First-principles data

At the r2SCAN level, lanthanum oxynitrate (P$\bar{6}$2c) shows a volume of 13 Å³/atom.
According to HSE06, Ga$_2$GeMgP$_4$ (Pmn2$_1$) has a calculated E$_{gap}$ of 2.1 eV.
At the r2SCAN level, RuSnTi$_2$ (F$\bar{4}$3m) (elements: metals) shows a minimum swap energy ΔE$_{swap}$ over pairs of unlike atoms of 0.81 eV.
At the HSEsol level, BaN$_2$Zr (P4/nmm) shows an E$_f$ of -1.5 eV/atom.